According to r2SCAN meta-GGA, the 11 non-hydroxyl O atoms (those within 4 Å of the defect) at interstitial H (charge +1; as a hydroxyl; nearest metals Ga at 2.4 Å, In at 2.5 Å, In at 2.8 Å, In at 2.9 Å and In at 3.0 Å) in amorphous In-Ga-Zn oxide (In:Ga:Zn = 3:2:1) (remark: not checked against measurements; a learned potential made the glass; without the cell's charged background, about 0.2 eV higher per unit of positive charge) has a mean initial-state ΔEB(O 1s) relative to the same atoms with no defect of 0.16 eV.

At the RPBE level, an individual Ti adatom on Cu(100) at +3% (tensile) in-plane biaxial strain (remark: not checked against measurements) shows an activation energy for adatom hopping along the easiest direction of 0.468 eV and an Ea for exchange with a surface atom of 0.314 eV.

At the r²SCAN+rVV10 level, Zn-doped CaTiO3 perovskite (1 Zn replacing Ca per 8 f.u.) (zero stress, Pm) (remark: not checked against measurements) shows an average length of the bonds to calcium of 2.448 Å, a minimum bond length around Ca of 2.286 Å, an ECoN(Ca) of 7.6, a maximum displacement d_max of Ca from its ideal site of 0.36 Å, an average length of the bonds to zinc of 1.992 Å and a minimum bond length around Zn of 1.931 Å.

According to r²SCAN+rVV10, BaZrO3 (perovskite, 8 f.u.) with 1 Mg-for-Zr and 1 W-for-Zr substitutions (most stable configuration found, cell and ions fully relaxed, C2/m symmetry) (remark: not checked against measurements; its symmetry isn't settled) has a calculated bandgap of 2.32 eV.

At the rev-vdW-DF2 level, the conversion of Ir(acac)3 adsorbed on Ir(100) to surface-bound Ir(CH3C(O)CHC(CH2)O)(acac)2 plus one hydrogen adatom (acac: acetylacetonate) (remark: this method missed its lab check) shows an activation barrier relative to the adsorbed reactant of 0.67 eV and a saddle-point energy with respect to the gaseous reactant of -2.45 eV.

According to collision-limit rate theory on ωB97M-V//ωB97X-D3(BJ), the protolysis of Ir(Me-amd)(CO)2 by HI in the gas phase, giving IrI(CO)2 and HMe-amd (HMe-amd: N,N'-dimethylacetamidine, Me-amd: N,N'-dimethylacetamidinate) (remark: this method missed its lab check on rates; no saddle was found, and the real rate may be far lower; the pair may be trapped as a complex; a second search found a slower path, over a saddle) has an upper bound on log10 k_HPL at 100 °C (k in cm³/molecule/s) of -13.8, an upper bound on log10 k_HPL at 200 °C (k in cm³/molecule/s) of -12.2, an upper bound on log10 k_HPL at 300 °C (k in cm³/molecule/s) of -11.2 and an upper bound on log10 k_HPL at 400 °C (k in cm³/molecule/s) of -10.5.

According to HSE06 hybrid DFT, a Hf atom occupying an In lattice site neighboring an interstitial F atom in bixbyite indium sesquioxide (charge +1, spin 1/2, on the In site with 6 O at a mean 2.19 Å, about C1 symmetry, nucleus: O with 1 Hf at 2.15 Å and 3 In at 2.19 to 2.22 Å, 2.58 Å from the atom with the most spin) (remark: a lower, rearranged state exists) has an isotropic part of the ¹⁷O hyperfine tensor of -6.68 MHz, a ¹⁷O anisotropic hfi parameter (A∥ − a)/2 of -7.19 MHz, a ¹⁷O CQ of -1.15 MHz, an asymmetry parameter η of 0.81, an integrated spin magnetization in the atom's Voronoi volume of 0.037 electrons and a spin-up minus spin-down s occupation in the atom's PAW sphere of 0.001 electrons.

According to DD-PBE0 on HSE06 geometries, a Mo atom occupying an Al lattice site in α-aluminium oxide [R-3c] (charge +1, spin 1, about C1 symmetry, nucleus: Al with 6 O at 1.85 to 1.97 Å, 3.29 Å from the atom with the most spin) has a ²⁷Al quadrupolar coupling constant of 2.16 MHz and an integrated spin magnetization in the atom's Voronoi volume of 0.004 electrons.